DFT results

Task: estimate the GGA-PBEsol result for trigonal Mg1 Se3 Zn2 (P3m1).
Answer: hole effective mass (harmonic mean over directions) 0.324 mₑ

Q: What does GGA-PBE give for trigonal Al3 As2 P1 (P3m1)?
A: The hole effective mass (harmonic mean over directions) is 0.276 mₑ.

Q: What does GGA-PBEsol give for HfSiO4 (Imm2) (remark: doubtful)?
A: The hole effective mass (harmonic mean over directions) is 2.373 mₑ.

Task: estimate the GGA-PBE result for tetragonal Br5 Cs1 Pb2 (I4/mcm).
Answer: hole effective mass (harmonic mean over directions) 1.199 mₑ